Compound & Symmetry & Case & Method & Remark & Result \\
\hline
bare (100) surface of TiN & - & ordered monolayer of the alkyne C8H6 (R-C≡CH → RCC* + ½ H2, R = phenyl), 3.74 molecules per square nanometre, with 1 in the computational cell & rev-vdW-DF2 & this kind of calculation missed its lab check; such changes were mostly too negative & change in work function on coating 1.00 eV \\
IGZO (InGaZnO$_4$) & P2/m, no. 10 & vacancy–Ga complex (V$_{Zn}$–Ga$_{Zn}$), ordered cations, spin moment of 1 μB in the +2 charge state and 0 μB in the +1 charge state & r2SCAN + one-dimensional multiphonon theory with HSE06 coupling & one charge is never the lowest (negative U); from an extrapolated curve; other routes probably dominate; such values missed their lab check badly, and real capture can be far faster & direct multiphonon capture cross-section at 300 K (electron capture at charge +2) 6.6e-15 cm² \\
ordered Hf$_{0.5}$Zr$_{0.5}$O$_2$ & Pc, no. 7 & Si substituting for Hf (Si$_{Hf}$), total magnetic moment 0 μB for q = 0 and 1 μB for q = -1, metastable configuration at q = 0 & HISS & one vibration describes it poorly; the host also self-traps holes; such values missed their lab check & emission width at 0 K (hole capture at charge -1) 0.46 eV \\
Ti diffusion along the coincidence interface of Cu(111) with bcc Ta(110) & - & matched at 14:10 surface cells, rotated by 10.2°, Ta strained by 3.1% and -2.7% & RPBE & the same calculation in r2SCAN missed its lab check; an idealized interface & activation energy including any defect formation (along [-101]) 1.43 eV; activation energy including any defect formation (along [1-21]) 1.43 eV; activation energy in the easiest direction minus the bulk's -0.19 eV; activation energy in the easiest direction minus the bulk's, plus the segregation energy -0.50 eV \\
diffusion of the pair of substitutional Mg and a vacancy on Si sites along the (112)[1-10] symmetric tilt grain boundary in C11b WSi2 & - & - & r2SCAN meta-GGA & not checked against measurements & segregation energy from the same defect in bulk WSi2 (negative if bound) -2.07 eV \\
clean Pt(111) & - & ordered monolayer of the alkyne C12H5F17 (R-C≡CH → RCC* + ½ H2, R = 1H,1H,2H,2H-perfluorodecyl) & r2SCAN+rVV10 on rev-vdW-DF2 geometries & this kind of calculation missed its lab check & packing density with the lowest energy per molecule (out of 2.5, 3 and 3.75) 3.00 molecules/nm² \\
gaseous CoCl2(AsH3) & - & name: (arsine)dichlorocobalt & ωB97M-V//ωB97X-D3(BJ) & - & Co 3d share of the extra electron's orbital in the fragmented anion 95 %; root-mean-square radius of the extra electron's orbital in the fragmented anion 0.9 Å \\
zinc blende indium(III) phosphide & - & Si substituting for P (Si$_{P}$), charge 0, spin 1/2, about Cs symmetry, nucleus: In with 4 P at 2.56 to 2.57 Å, 6.47 Å from the atom with the most spin, mean of 2 alike & HSE06 hybrid DFT & sensitive to the k-mesh; the isotropic part lacks core polarization & isotropic ¹¹⁵In hyperfine coupling a -26.1 MHz; axial ¹¹⁵In hyperfine coupling b (A∥ = a + 2b) 7.37 MHz \\